We ran DFT (r2SCAN) on the (100) surface of Ta2PtPd4 (C2/m) (13.3 Å film) and found that its mean nearest-neighbor separation is 2.678 Å, its extent of the slab's atomic coordinates along the surface normal is 12.50 Å and its shortest interatomic distance is 2.598 Å.
When Pt2YMg (110) (P4/mmm) (7.3 Å film) is calculated with DFT-PBEsol, the mean nearest-neighbor separation is 2.753 Å, the extent of the slab's atomic coordinates along the surface normal is 5.075 Å and the shortest interatomic distance is 2.673 Å.
We ran DFT (r2SCAN) on the (001) surface of La3Pt4Ge2 (C2/m) (16.5 Å film) and found that its mean nearest-neighbor separation is 2.645 Å, its extent of the slab's atomic coordinates along the surface normal is 14.01 Å and its shortest interatomic distance is 2.400 Å.
We ran DFT (r2SCAN) on Ag5Pt7 (001) (C2/m) (13.7 Å film) and found that its mean nearest-neighbor separation is 2.770 Å, its extent of the slab's atomic coordinates along the surface normal is 12.01 Å and its shortest interatomic distance is 2.699 Å.